Formula & System & Method & Remark & Lower limit of the log10 uptake rate ratio (bare Si to dried SiO$_2$) at 400 °C & Lower limit of the log10 uptake rate ratio (bare Si to dried SiO$_2$) at 500 °C & Lower limit of the log10 uptake rate ratio (bare Si to dried SiO$_2$) at 600 °C & Upper bound of the log10 uptake rate on bare silicon relative to dried SiO$_2$ at 400 °C & Upper bound of the log10 uptake rate on bare silicon relative to dried SiO$_2$ at 500 °C & Upper bound of the log10 uptake rate on bare silicon relative to dried SiO$_2$ at 600 °C \\
\hline
bare Si(100), with buckled dimers (p(2×2)) versus dried amorphous SiO2, with strained, exposed Si and 1.4 free OH per nm² & initial uptake of GeH4 with no inhibitor, precursor pressure of 10 Pa & transition-state theory on optB88-vdW//r2SCAN+rVV10 (no better than guessing on published processes) & r2SCAN+rVV10 missed its lab check on sticking probabilities; first steps on ideal surfaces, not a film's selectivity; one patch of a glass that a learned potential made; the limits are for a further step that takes 1 s or no time; the slab has a lower form; this approach missed its lab check on selectivity; uptake on bare Si may be too low & 2.9 & 2.5 & 1.7 & 6.8 & 6.6 & 6.6 \\